Calculated properties

According to ωB97M-V/SMD//B3LYP-D4, Si-O bond cleavage in Si(OH)3-OH by H3PO4 in aqueous solution (1 additional explicit water molecule(s), etchant 1 mol/L, associative pathway) (remark: this method missed its lab check; the change with temperature is unreliable) has a Gibbs energy barrier at 80 °C (largest rise from the reactants or any minimum reached first) of 67.6 kJ/mol, a log10 of the Eyring rate per bond in s⁻¹ (80 °C, 1 mol/L of etchant) of 2.9, a Gibbs energy barrier at 160 °C (largest rise from the reactants or any minimum reached first) of 84.1 kJ/mol and a log10 of the Eyring rate per bond in s⁻¹ (160 °C, 1 mol/L of etchant) of 2.8.
At the ωB97M-V/SMD//B3LYP-D4 level, the aqueous cleavage of the Si-N bond of Si(NH2)2F-NHSiH3 (a cluster model of silicon nitride) by water (helped by H3PO4) (3 further explicit waters, etchant at 1 mol/L, associative path) (remark: this method missed its lab check; the change with temperature is unreliable; probably overstates the barrier, as another protonated group would leave first; another of the molecules may react from a side branch more easily; ωB97M-V's Si-N barriers are far below those from measured etch rates) shows a Gibbs energy barrier at 80 °C (largest rise from the reactants or any minimum reached first) of 58.3 kJ/mol, a log10 of the Eyring rate per bond in s⁻¹ (80 °C, 1 mol/L of etchant) of 4.2, a Gibbs energy barrier at 160 °C (largest rise from the reactants or any minimum reached first) of 58.7 kJ/mol and a log10 of the Eyring rate per bond in s⁻¹ (160 °C, 1 mol/L of etchant) of 5.9.
According to ωB97M-V/SMD//B3LYP-D4, the reaction in which aqueous H2O2 retains its O–O bond while splitting the Hf–N bond of a HfF3-NH2 cluster mimicking an oxidized hafnium nitride surface (3 added explicit waters, c(etchant) = 1 mol/L, via initial addition of the new group to the metal) (remark: this method missed its lab check; the change with temperature is unreliable; the metal has fewer neighbors than in many solids, so may react far more easily than its film; the metal may hold too few waters; ωB97M-V's barriers on metals are below measured ones) has a Gibbs energy barrier at 80 °C (largest rise from the reactants or any minimum reached first) of 43.0 kJ/mol and a log10 of the Eyring rate per bond in s⁻¹ (80 °C, 1 mol/L of etchant) of 6.5.
At the ωB97M-V/SMD//B3LYP-D4 level, aqueous-phase scission of the molybdenum–oxygen bond in MoO2(OH)-OMoO2OH (a molecular model for MoO3) by HF (3 added explicit waters, c(etchant) = 1 mol/L, via initial addition of the new group to the metal) (remark: this method missed its lab check; the change with temperature is unreliable; the metal has fewer neighbors than in many solids, so may react far more easily than its film; the metal may hold too few waters; ωB97M-V's barriers on metals are below measured ones; forms with a further bridge, which can be much lower, were left out) shows a Gibbs energy barrier at 80 °C (largest rise from the reactants or any minimum reached first) of 41.2 kJ/mol and a log10 of the Eyring rate per bond in s⁻¹ (80 °C, 1 mol/L of etchant) of 6.8.
At the ωB97M-V/SMD//B3LYP-D4 level, the aqueous cleavage of the Ge-N bond of Ge(OH)3-NHGeH3 (a cluster model of germanium oxynitride) by water (3 further explicit waters, in pure water, associative path) (remark: this method missed its lab check; the change with temperature is unreliable) shows a Gibbs energy barrier at 80 °C (largest rise from the reactants or any minimum reached first) of 64.6 kJ/mol, a log10 of the Eyring rate per bond in s⁻¹ (80 °C, in pure water) of 3.3, a Gibbs energy barrier at 160 °C (largest rise from the reactants or any minimum reached first) of 80.2 kJ/mol and a log10 of the Eyring rate per bond in s⁻¹ (160 °C, in pure water) of 3.3.
At the ωB97M-V/SMD//B3LYP-D4 level, the aqueous reaction of water with the InAs model cluster In(OH)2(H2O)-AsH2 that breaks the In–As bond (hydrolytic cleavage in neat water with 2 additional explicit waters) (remark: this method missed its lab check; the change with temperature is unreliable; the metal has fewer neighbors than in many solids, so may react far more easily than its film; the metal may hold too few waters; ωB97M-V's barriers on metals are below measured ones) shows a Gibbs energy barrier at 80 °C (largest rise from the reactants or any minimum reached first) of 113.6 kJ/mol, a log10 of the Eyring rate per bond in s⁻¹ (80 °C, in pure water) of -3.9, a Gibbs energy barrier at 160 °C (largest rise from the reactants or any minimum reached first) of 129.5 kJ/mol and a log10 of the Eyring rate per bond in s⁻¹ (160 °C, in pure water) of -2.7.
At the ωB97M-V/SMD//B3LYP-D4 level, the aqueous cleavage of the Si-P bond of SiH2(OH)-PH2 (a cluster model of phosphorus-doped silicon) by acid hydrolysis with H3O⁺ (explicit solvation by 3 extra waters, 1 molar etchant, direct channel, not via an adduct) (remark: this method missed its lab check; the change with temperature is unreliable; probably too high, as the hydronium must stay beside the bond) shows a Gibbs energy barrier at 80 °C (largest rise from the reactants or any minimum reached first) of 90.8 kJ/mol, a log10 of the Eyring rate per bond in s⁻¹ (80 °C, 1 mol/L of etchant) of -0.6, a Gibbs energy barrier at 160 °C (largest rise from the reactants or any minimum reached first) of 105.4 kJ/mol and a log10 of the Eyring rate per bond in s⁻¹ (160 °C, 1 mol/L of etchant) of 0.2.
At the ωB97M-V/SMD//B3LYP-D4 level, aqueous-phase HF2⁻ attack cleaving the Zr–N linkage of the ZrF3-NH2 cluster representing an oxidized zirconium nitride surface (3 added explicit waters, c(etchant) = 1 mol/L, via initial addition of the new group to the metal) (remark: this method missed its lab check; the change with temperature is unreliable; the metal has fewer neighbors than in many solids, so may react far more easily than its film; the metal may hold too few waters; ωB97M-V's barriers on metals are below measured ones) shows a Gibbs energy barrier at 80 °C (largest rise from the reactants or any minimum reached first) of 43.7 kJ/mol and a log10 of the Eyring rate per bond in s⁻¹ (80 °C, 1 mol/L of etchant) of 6.4.